Simulation summary

reactant complex of the gas-phase ligand exchange MoOF4 + Al(N(CH3)2)3 → MoO(N(CH3)2)F3 + Al(N(CH3)2)2F, calculated as a singlet
functional: ωB97X-D3(BJ)
length of the Mo–F bond that is cleaved in the reaction: 1.84 angstrom
Mo-F MBO (bond broken on reaction): 0.97
length of the Al–N bond that is cleaved in the reaction: 1.94 angstrom
Al-N MBO (bond broken on reaction): 0.58
molybdenum–nitrogen distance for the bond that the reaction forms: 2.19 angstrom
MBO of the Mo–N bond that forms in the reaction: 0.67

the gas-phase ligand exchange MoF6 + GeH4 → MoHF5 + GeH3F
functional: ωB97X-D3(BJ)
length of the reacting Mo–F bond in the first reactant: 1.82 angstrom
Mayer bond order in reactant 1 of the Mo–F bond involved in the reaction: 0.97
atomic charge of Mo in the first reactant from Hirshfeld population analysis: 1.15 e
length of the germanium–hydrogen bond that reacts in the second reactant: 1.53 angstrom
Mayer's bond order for the reacting germanium-hydrogen bond in the second-listed reactant: 0.96
Hirshfeld charge on Ge in the second reactant: 0.24 e